| Crystal | Case | Method | Remark | Ga 1s XPS binding energy shift (initial-state approximation) referenced to the mean of all Ga sites in the defect-free film [eV] | Initial-state ΔBE(Ga 1s) vs. the same atom without the defect [eV] |
|---|---|---|---|---|---|
| amorphous Ga-Zn mixed oxide with a molar Ga-to-Zn ratio of 5:1 | Ga atom (bonded to 4 O; 3.76 Å from the defect) at interstitial H (charge +1; as a hydroxyl; nearest metals Ga at 2.5 Å, Ga at 2.5 Å, Ga at 2.8 Å, Zn at 3.1 Å and Zn at 3.3 Å) | DFT (r2SCAN) | not checked against measurements; a learned potential made the glass; without the cell's charged background, about 0.2 eV higher per unit of positive charge; with the core hole its sign may differ | -0.12 | 0.07 |
| a-Ga$_{2}$O$_{3}$ | Ga atom (bonded to 4 O; 2.85 Å from the defect) at an O vacancy holding one H (charge -1; as H on metal; the missing O was bonded to 3 Ga; nearest metals Ga at 1.4 Å, Ga at 1.5 Å, Ga at 2.6 Å, Ga at 2.8 Å and Ga at 3.4 Å) | DFT (r2SCAN) | not checked against measurements; a learned potential made the glass; the structure isn't a minimum in HSE06; metals trap two of the electrons; without the cell's charged background, about 0.2 eV higher per unit of positive charge; with the core hole its sign may differ | 0.30 | -0.04 |